DFT results

transition-state theory on optB88-vdW//r2SCAN+rVV10 run on bare W(110) slab, reaction Hf(NMe2)4 → Hf(NMe2)3* + NMe2* (Hf(NMe2)4 = tetrakis(dimethylamido)hafnium) at a full inhibitor layer of phenol (bound by phenol → C6H5O* + ½ H2; 2.7 per nm²), 10 Pa gas pressure, 1.48 nm² cell (remark: not checked against measurements; with estimated vibrations) finished: log10 of the rate constant from the adsorbed state in s⁻¹ at 250 °C = -6.2